Task: estimate the hybrid DFT (HSE06) result for KCl.
Answer: calculated band gap 6.41 eV
As measured, it has a band gap of 8.7 eV (rock salt, mostly low-temperature values).

Q: What does DFT (PBE) give for neutral antisite Ca on the Y sublattice (CaY) in Na<sub>3</sub>CaYSe<sub>4</sub> in P-43m (36-atom simulation cell) (remark: doubtful: the moment doesn't fit the electron count, so bands are partly filled on this k-mesh)?
A: The calculated widest gap near the Fermi level is 2.510 eV and the calculated gap between filled and empty levels is 0.000 eV.